an adlayer of SiH3 on Si-terminated hexagonal MoSi2(10-11), 1.07 nm² cell / rev-vdW-DF2 (remark: the surface itself rearranges; at best metastable in rev-vdW-DF2) / work function at an adsorbate density of 7.5 nm⁻² 4.70 eV / mean Bader partial charge summed over each adsorbate, at 7.5 adsorbates per square nanometer 0.01 e / work function at an adsorbate density of 8.4 nm⁻² 4.63 eV / mean Bader partial charge summed over each adsorbate, at 8.4 adsorbates per square nanometer -0.02 e
Cu2O(100) with a bridging OH density of 5.6 nm⁻², as a model of the native oxide on Cu, reaction O-H* + Hf(OtBu)4 → O-Hf(OtBu)3* + tBuOH (Hf(OtBu)4 = tetrakis(tert-butoxo)hafnium), 1.43 nm² supercell / rev-vdW-DF2//r2SCAN+rVV10 (remark: r2SCAN+rVV10 missed its lab check on barriers; crowded by its periodic images; includes a rearrangement of the surface) / activation barrier from the adsorbed state 0.29 eV